We ran SOGGA11-X on CSe2 [Cmce] (at 2 GPa) (remark: doubtful: it includes the strain energy of another functional's geometry) and found that its enthalpy relative to the P42/mnm phase is -28.93 meV/atom. When CTe2 [Pbcn] (at 2 GPa) is calculated with hybrid DFT (HSE06) (remark: doubtful: it includes the strain energy of another functional's geometry), the enthalpy relative to the P42/mnm phase is -31.33 meV/atom. When CS2 [Cmce] (at 1.5 GPa) is calculated with RPA@r²SCAN, the enthalpy relative to the P42/mnm phase is -15.77 meV/atom.